r2SCAN+rVV10 predicts that an F atom (bonded to Sn; one of 2 alike) of intact adsorbed SnF4 on α-cristobalite SiO2(101) surface with 4.9 single silanol groups per nm² (surface concentration Γ = 0.61 nm⁻²) has a r(F-Sn) of 1.91 angstrom and a height z (z = 0 at the top heavy atom of the adsorbate-free surface) of 2.7 angstrom.